gas-phase abstraction MoH2(EtCp)2 + NH2 → MoH(EtCp)2 + NH3 / transition-state theory with Eckart tunneling on PW6B95-D3(BJ)//ωB97X-D3(BJ) (remark: not checked against measurements; overstated, as the saddle lies below the reactants) / log10 of the rate constant in cm³ molecule⁻¹ s⁻¹ (100 °C, high-pressure limit) -11.5 / log10 of the rate constant in cm³ molecule⁻¹ s⁻¹ (200 °C, high-pressure limit) -11.8 / log10 of the rate constant in cm³ molecule⁻¹ s⁻¹ (300 °C, high-pressure limit) -12.0 / log10 of the rate constant in cm³ molecule⁻¹ s⁻¹ (400 °C, high-pressure limit) -12.1
monoclinic ZrO₂ (P2₁/c), Si substituting for Zr next to Ta substituting for Zr (Si_Zr–Ta_Zr), charge 0, spin 1/2, about C1 symmetry, nucleus: O with 1 Si at 1.66 Å and 2 Zr at 2.14 to 2.20 Å, 1.66 Å from the atom with the most spin / HSE06 (remark: this charge is never the stable one) / net p spin on the atom (in its PAW sphere) 0.037 electrons
reaction Ti(OH)₃-OTi(OH)₃ + HO₂⁻ (aq, Ti-O cleavage, anion O-O bond kept, TiO₂ cluster model), 3 extra explicit H2O, [etchant] = 1 M, incoming ligand coordinates to the metal first / ωB97M-V/C-PCM//B3LYP-D4 (remark: this method missed its lab check; includes the metal's uptake of water; the metal may hold too few waters; forms with a further bridge, which can be much lower, were left out) / Gibbs energy of the first transition state relative to the separated reactants (Ti-O forms, 25 °C) -49.7 kJ/mol / Gibbs energy of the first intermediate relative to the separated reactants (with the bond whole and a new group other than water on the metal, 25 °C) -54.7 kJ/mol / Gibbs energy of the second transition state relative to the separated reactants (H transfer, 25 °C) -45.0 kJ/mol
one Cs adatom on free-standing monolayer 1H-MoS₂ with one Mo replaced by Re, at the relaxed adatom position / r²SCAN+rVV10 (remark: this method missed its lab check) / distance from the sheet's mid-plane 4.42 Å